At the rSCAN level, MnAu₂Ga (#225) (on the lattice of MnCu2Ga) shows a DOS near EF (about ±0.2 eV) of 0.294 states/eV per atom, an average electron speed at the Fermi level of 9.727 10⁵ m/s, a DOS spin polarization near EF of -16.47 % and a maximum local spin moment of 3.679 μB.
At the AM05 level, TiNbMoZn (#99) shows a DOS near EF (about ±0.2 eV) of 0.838 states/eV per atom and an average electron speed at the Fermi level of 2.783 10⁵ m/s.
At the DFT-PBEsol level, MnFe₂Si (#225) (+2.4% shear strain between [110] and [001]) shows a DOS near EF (about ±0.2 eV) of 0.996 states/eV per atom, an average electron speed at the Fermi level of 1.338 10⁵ m/s, a DOS spin polarization near EF of 98.09 %, a maximum local spin moment of 2.405 μB, an E_strain of 3.507 meV atom⁻¹ and a τ of 4.452 GPa.
According to DFT-r2SCAN, Ba₂CaNbS₆ (#12) has a DOS near EF (about ±0.2 eV) of 0.803 states/eV per atom.
At the WC level, Co₃N (tricobalt nitride) (#182) shows a DOS near EF (about ±0.2 eV) of 1.231 states/eV per atom, a DOS spin polarization near EF of -46.57 % and a maximum local spin moment of 0.912 μB.
At the WC level, ScTiAu₄Al₂ (#123) shows a DOS near EF (about ±0.2 eV) of 0.350 states/eV per atom.
According to DFT-r2SCAN, Ta₂AlC MAX phase (+2.4% biaxial strain in the (10-10) plane, other dimensions held) has a DOS near EF (about ±0.2 eV) of 0.336 states/eV per atom, an E_strain of 23.78 meV atom⁻¹ and a direction-averaged in-plane stress σip (positive for tension) of 10.37 GPa.
At the TM level, Y₂SiS (#123) (on the lattice of Y2SiSe) shows a DOS near EF (about ±0.2 eV) of 0.197 states/eV per atom and an average electron speed at the Fermi level of 5.478 10⁵ m/s.